Calculated properties

We ran Meep, on r2SCAN+U with the gap of HSE06 on Ga<sub>2</sub>Mn<sub>3</sub>O<sub>8</sub> (C2/m, #12) and found that its extinction ratio of the wire grid at 365 nm is 1.3 dB and its WGP transmittance at 365 nm is 94 %.
We ran Meep, on PBEsol on Au<sub>3</sub>Pd<sub>4</sub> (R-3m, #166) (gap: HSE06, wavelength: 365, period: 100, width: 30, height: 150) and found that its extinction ratio of the wire grid at 365 nm is 21.0 dB and its WGP transmittance at 365 nm is 65 %.